Simulation summary

## first intermediate in the aqueous cleavage of the Si-O bond of Si(OH)F2-OSiH3 (a cluster model of SiO2) by water (helped by H3PO4), 3 further explicit waters, etchant at 1 mol/L, associative path; at this point: adduct
ωB97M-V/SMD//B3LYP-D4 results
Wiberg bond order between the central Si and the leaving O: 0.71
IAO charge on the central Si atom: 1.99 e
partial charge on the leaving oxygen from intrinsic atomic orbital analysis: -1.03 e

## the first transition state in the aqueous cleavage of the Si-O bond of Si(OH)-O at a corner of the cage Si4O6, whose other corners bear H (a cluster model of SiO2) by HF2⁻, 3 further explicit waters, etchant at 1 mol/L, associative path; at this point: Si-F forms
ωB97M-V/SMD//B3LYP-D4 results
Wiberg bond order between the central Si and the leaving O: 0.66
IAO charge on the central Si atom: 1.89 e
partial charge on the leaving oxygen from intrinsic atomic orbital analysis: -1.01 e
Wiberg bond order (WBO) of the forming silicon–fluorine bond: 0.18

## third transition state in the aqueous cleavage of the Si-O bond of SiF3-OB(OH)2 (a cluster model of borosilicate glass) by water, 3 further explicit waters, in pure water, associative path; at this point: H transfer
ωB97M-V/SMD//B3LYP-D4 results
Wiberg bond order between the central Si and the leaving O: 0.41
IAO charge on the central Si atom: 2.03 e
partial charge on the leaving oxygen from intrinsic atomic orbital analysis: -0.77 e

## first intermediate in the aqueous cleavage of the Si-O bond of Si(OH)2(O⁻)-OSiH3 (a cluster model of SiO2 in an alkali) by HF with H3O⁺, 3 further explicit waters, etchant at 1 mol/L, its parts already together, associative path; at this point: adduct
ωB97M-V/SMD//B3LYP-D4 results
Wiberg bond order between the central Si and the leaving O: 0.51
IAO charge on the central Si atom: 1.91 e
partial charge on the leaving oxygen from intrinsic atomic orbital analysis: -0.99 e
bond order (Wiberg) of the new Si–F linkage: 0.48

## the first intermediate in the aqueous cleavage of the Si-O bond of Si(OSiH3)F2-OSiH3 (a cluster model of SiO2) by F⁻ with NH4⁺, 3 further explicit waters, etchant at 1 mol/L, its parts already together, associative path; at this point: adduct
ωB97M-V/SMD//B3LYP-D4 results
Wiberg bond order between the central Si and the leaving O: 0.66
IAO charge on the central Si atom: 1.99 e
partial charge on the leaving oxygen from intrinsic atomic orbital analysis: -1.01 e

## the first intermediate in the aqueous cleavage of the Si-O bond of SiF3-OB(OH)3⁻ (a cluster model of borosilicate glass) by acid hydrolysis with H3O⁺, 3 further explicit waters, etchant at 1 mol/L, associative path; at this point: adduct
ωB97M-V/SMD//B3LYP-D4 results
Wiberg bond order between the central Si and the leaving O: 0.75
IAO charge on the central Si atom: 2.03 e
partial charge on the leaving oxygen from intrinsic atomic orbital analysis: -0.90 e

## second transition state in the aqueous cleavage of the Si-O bond of Si(CH3)(OH)2-OSiH3 (a cluster model of a low-k organosilicate) by H2F3⁻, 3 further explicit waters, etchant at 1 mol/L, associative path; at this point: H transfer
ωB97M-V/SMD//B3LYP-D4 results
Wiberg bond order between the central Si and the leaving O: 0.69
IAO charge on the central Si atom: 1.81 e
partial charge on the leaving oxygen from intrinsic atomic orbital analysis: -1.02 e

## second intermediate species formed when an aqueous H2PO4⁻ ion breaks the silicon–oxygen bond of the SiO2 model compound Si(OSiH3)F2-OSiH3, 3 further explicit waters, etchant at 1 mol/L, associative path; at this point: adduct
ωB97M-V/SMD//B3LYP-D4 results
Wiberg bond order between the central Si and the leaving O: 0.58
IAO charge on the central Si atom: 1.89 e
partial charge on the leaving oxygen from intrinsic atomic orbital analysis: -1.02 e

## the first transition state in the aqueous cleavage of the Si-O bond of Si(OH)3-OSi(OH)3 (a cluster model of SiO2) by NH3, 3 further explicit waters, etchant at 1 mol/L, associative path; at this point: Si-N forms
ωB97M-V/SMD//B3LYP-D4 results
Wiberg bond order between the central Si and the leaving O: 0.69
IAO charge on the central Si atom: 1.90 e
partial charge on the leaving oxygen from intrinsic atomic orbital analysis: -1.02 e
Wiberg bond order (WBO) of the forming silicon–nitrogen bond: 0.23

## first transition state in the aqueous cleavage of the Si-O bond of Si(OH)3-OH by HF2⁻, 3 further explicit waters, etchant at 1 mol/L, associative path; at this point: Si-F forms and H transfer
ωB97M-V/SMD//B3LYP-D4 results
Wiberg bond order between the central Si and the leaving O: 0.71
IAO charge on the central Si atom: 1.91 e
partial charge on the leaving oxygen from intrinsic atomic orbital analysis: -0.91 e
Wiberg bond order (WBO) of the forming silicon–fluorine bond: 0.23

## the intermediate in the aqueous cleavage of the Si-O bond of Si(OH)F2-OSiH3 (a cluster model of SiO2) by water (helped by NH3), 3 further explicit waters, etchant at 1 mol/L, associative path; at this point: adduct
ωB97M-V/SMD//B3LYP-D4 results
Wiberg bond order between the central Si and the leaving O: 0.68
IAO charge on the central Si atom: 1.95 e
partial charge on the leaving oxygen from intrinsic atomic orbital analysis: -1.03 e

## second transition state in the aqueous cleavage of the Si-O bond of Si(OH)3-OH by water (helped by H3PO4), 3 further explicit waters, etchant at 1 mol/L, associative path; at this point: H transfer
ωB97M-V/SMD//B3LYP-D4 results
Wiberg bond order between the central Si and the leaving O: 0.39
IAO charge on the central Si atom: 1.89 e
partial charge on the leaving oxygen from intrinsic atomic orbital analysis: -0.70 e

## third transition state in the aqueous cleavage of the Si-O bond of Si-OH at a corner of the cube Si8O12, whose other corners bear H (a cluster model of SiO2) by HF with H3O⁺, 3 further explicit waters, etchant at 1 mol/L, its parts already together, associative path; at this point: Si-O breaks
ωB97M-V/SMD//B3LYP-D4 results
Wiberg bond order between the central Si and the leaving O: 0.22
IAO charge on the central Si atom: 1.96 e
partial charge on the leaving oxygen from intrinsic atomic orbital analysis: -0.74 e

## third transition state in the aqueous cleavage of the Si-O bond of SiF3-OSi(OH)3 (a cluster model of SiO2) by HF with H3PO4, 3 further explicit waters, etchant at 1 mol/L, its parts already together, associative path; at this point: H transfer
ωB97M-V/SMD//B3LYP-D4 results
Wiberg bond order between the central Si and the leaving O: 0.44
IAO charge on the central Si atom: 2.00 e
partial charge on the leaving oxygen from intrinsic atomic orbital analysis: -0.89 e

## first transition state in the aqueous cleavage of the Si-O bond of Si(OSiH3)F2-OSiH3 (a cluster model of SiO2) by acid hydrolysis with H3O⁺, 3 further explicit waters, etchant at 1 mol/L, associative path; at this point: Si-O forms
ωB97M-V/SMD//B3LYP-D4 results
Wiberg bond order between the central Si and the leaving O: 0.75
IAO charge on the central Si atom: 2.01 e
partial charge on the leaving oxygen from intrinsic atomic orbital analysis: -1.01 e
Wiberg bond order (WBO) of the forming silicon–oxygen bond: 0.20

## the fourth transition state in the aqueous cleavage of the Si-O bond of SiF3-OSiH3 (a cluster model of SiO2) by F⁻, 3 further explicit waters, etchant at 1 mol/L, associative path; at this point: Si-O breaks
ωB97M-V/SMD//B3LYP-D4 results
Wiberg bond order between the central Si and the leaving O: 0.07
IAO charge on the central Si atom: 2.03 e
partial charge on the leaving oxygen from intrinsic atomic orbital analysis: -0.91 e